{"formula": "alpha-magnesium sulfate", "xc": "r2SCAN's harmonic phonons", "ΔEg(ZPR) at fixed lattice constants with r²SCAN phonons [meV]": -776, "fixed-cell band-gap renormalisation at room temperature using r2SCAN phonons [meV]": -914}
{"formula": "stannite Cu2CdSiTe4", "sg": "No. 121", "xc": "r2SCAN's harmonic phonons", "ΔEg(ZPR) at fixed lattice constants with r²SCAN phonons [meV]": -24, "fixed-cell band-gap renormalisation at room temperature using r2SCAN phonons [meV]": -50}